Computed values

| formula | symmetry | system | lab value | functional | remark | result |
|---|---|---|---|---|---|---|
| Ge(SiH3)2(OH)-H + CH3CO3H reaction in water (Ge-H bond oxidation, SiGe cluster model) | - | concerted oxidation with 3 additional explicit waters, etchant concentration 1 mol L⁻¹ | - | B3LYP-D4/C-PCM | this method missed its lab check; B3LYP-D4 and ωB97M-V disagree, so the saddle may be misplaced; ωB97M-V's barriers for Ge and SiGe are far above those from measured etch rates | Gibbs free energy increase at 25 °C between the two points that define the ωB97M-V barrier 81.3 kJ mol⁻¹ |
| gaseous BH(OH) | - | name: hydrido(hydroxo)boron | - | ωB97M-V without VV10//ωB97X-D3(BJ) | - | permanent dipole moment (PDM) 1.36 D |
| β-Ga2O3 | C2/m | As on O's site, on the O site with 4 Ga neighbours at a mean 2.01 Å, net spin 1 μB at charge +4 and 0 μB at charge +3 | - | r2SCAN meta-GGA | it has rearranged away from the named sites; one charge is never the lowest (negative U); an unsure charge correction; this method missed its lab check | (+3/+4) level relative to the valence band maximum 1.01 eV; (+3/+4) level's depth below the conduction band minimum 2.01 eV |
| amorphous SiO2 with 4.1 OH per nm² | - | band of the Si-O stretch of OH bonded to Si (mixed with the motion of the slab's own bonds; the higher in wavenumber of 2 such; 2 modes per cell) at the reacting site before the step O-H* + O-Hf(C5H5)(NMe2)2* → (O)2Hf(C5H5)(NMe2)* + HNMe2 (earlier: HfCp(NMe2)3 binds at O-H and loses NMe2 as HNMe2), 1.5 nm² cell | - | DFT (PBEsol) | one small patch, and a learned potential made the glass | mean length of the bonds involved in the stretch 1.607 angstrom |
| non-crystalline InGaZnO4 formed by cooling at 3 kelvin per picosecond | - | mean spectrum of 8 random O atoms, pristine structure from quench run 3, 1 eV line broadening, absolute energy scale set by the measured peak of ZnO | - | r2SCAN with a full core hole | not checked against measurements; a learned potential made the glass | maximum cross section σ_max of the sole O K-edge absorption peak 1.02 Mb |
| TiN(111) with a complete O monolayer at the would-be N positions and 1/3 ML of H bound to O | - | Al atom (in C5H14AlO; bonded to O and 2 C, and to O of the surface) of reacted AlMe2(OiPr) (turned into C5H14AlO (with H from the slab, on O)), at a coverage of 1.08/nm² | - | PBEsol ΔSCF on r2SCAN+rVV10 geometries | its lab check passed, but had no case like this; an idealized termination; its calibration, in a metal, may not carry over; other products may be lower; the hole is probably overscreened in this small cell | Al 2p3/2 core-level binding energy relative to EF (calibrated against one experimental peak) 73.91 eV |
| germanium adatom on ruthenium (0001) | - | - | - | transition-state theory on PBEsol with r2SCAN+rVV10's prefactor | the same calculation in r2SCAN+rVV10 missed its lab check on barriers | Γ_hop per path in the easiest direction at 25 °C 4.6e+08 s⁻¹; Γ_hop per path in the easiest direction at 100 °C 2.7e+09 s⁻¹; Γ_hop per path in the easiest direction at 250 °C 2e+10 s⁻¹; Γ_hop per path in the easiest direction at 400 °C 6.1e+10 s⁻¹ |
| neutral Ti atom interacting with a neutral Rb atom in vacuum | - | lowest-lying state found, measured from the free-atom dissociation limit | - | scalar-relativistic ωB97M-V | not checked against measurements | energy relative to the separated atoms at R = 0.25 Å 8670.2 eV; energy relative to the separated atoms at R = 0.3 Å 5694.8 eV; energy relative to the separated atoms at R = 0.35 Å 3963.4 eV; energy relative to the separated atoms at R = 0.4 Å 2719.8 eV; energy relative to the separated atoms at R = 0.45 Å 1919.8 eV; energy relative to the separated atoms at R = 0.5 Å 1401.8 eV |
| alpha-silicon nitride | - | Sb at the Si position (Sb_Si), 6c Wyckoff site, 4 N neighbors, mean distance 1.74 Å | - | DD-RSH-CAM | this method missed its lab check | (−1/+1) level relative to the valence band maximum 3.96 eV; (−1/+1) level's depth below the conduction band minimum 3.29 eV |
| HfO2:Al (Pca2₁, Al on 6.25% of cation sites, 1.56% of O sites vacant for charge balance), dopants filling adjacent (010) cation planes in turn | - | Hf30Al2O63 supercell, zero stress | - | r2SCAN meta-GGA | - | εr^S (static, mean) 22.5; clamped static relative permittivity along a (long axis) 18.4; static dielectric constant along b at fixed strain 24.3; static dielectric constant parallel to the polarization axis c at constant strain 24.8 |
| gas-phase ion-pair dissociation e⁻ + GeF2Cl2 → GeFCl2⁺ + F⁻ + e⁻ | - | - | - | ωB97M-V//ωB97X-D3(BJ) | not checked against measurements | Eth (thermochemical, 0 K) 10.67 eV |
| hydrogen interstitial near the heterointerface of an amorphous HfO2 film on amorphous InGaZnO4 | - | z = 1.8 Å into a-HfO2 (z = 0 at interface 1), nearest bonded atoms 1 O at q = +1, 1 In and 1 Zn at q = -1 | - | HISS | one site in one model; shallow levels aren't counted | equilibrium charge state over the entire bandgap of amorphous InGaZnO4 1 e |
| germanium | - | substitutional Ag impurity (Ag_Ge) | Ge (Fd-3m): defect level above the valence band 0.035 eV (for Ag, donor, +/0, substitutional, DLTS), defect level above the valence band 0.035 eV (for Ag, donor, +/0, DLTS), defect level below the conduction band 0.29 eV (for Ag, second acceptor level), defect level below the conduction band 0.144 eV (for Ag, acceptor, 2-/3- transition, substitutional, DLTS) | HSE06 hybrid DFT | an unsure finite-size correction; spin-orbit coupling matters here, and is left out; less sure for a partly filled d or f shell; a charge may not be stable; this method missed its lab check | (0/+1) level relative to the valence band maximum 0.07 eV; donor ionization energy (0/+1) 0.69 eV; (−2/−1) level relative to the valence band maximum 0.61 eV; (−2/−1) level's depth below the conduction band minimum 0.15 eV |
| 0.5 ML O(3-fold hollow)/Mo(110)-(2×1) | - | N atom (bonded to 2 C and Sn, and to Mo of the surface; one of 2 alike) of intact adsorbed Sn(NMe2)4, at a coverage of 0.89/nm² | - | r2SCAN ΔSCF on r2SCAN+rVV10 geometries | not checked against measurements | N 1s binding energy shift with respect to N bound to 2 C and one Sn in gas-phase TDMASn after adding the work function of the adsorbate-free surface 0.12 eV; initial-state N 1s binding-energy shift vs. N bound to 2 C and Sn in Sn(NMe2)4(g), with the adsorbate-free surface's work function added 2.34 eV; final-state (screening) part of the N 1s shift (relative to N bonded to 2 C and Sn in gaseous Sn(NMe2)4, after adding the adsorbate-free surface's work function) -2.22 eV |
| Si28B24N54C8H10 model of amorphous SiBCN with 8 at.% hydrogen | - | reaction B-N + H2 → B-H + H-N of one molecule with one B-N bond, at one representative 1.49 Å bond, attacked B coordinated to 2 N and 1 C, leaving N coordinated to 1 B and 2 Si at 104° and 129° to that bond | - | r2SCAN+rVV10 | the glass is a bond-switching model; other bonds change too; this glass's gap and easiest reactions may be those of defects | transition-state ΔZPE with respect to the free molecule and the bare glass 0.14 eV |
| gaseous In(NH3)⁻ | - | triplet, in loosely held pieces, anion of: ammineindium | - | ωB97X-D3(BJ) | - | q_Hirshfeld(In) -0.94 e; Hirshfeld spin population on the In atom 1.91 |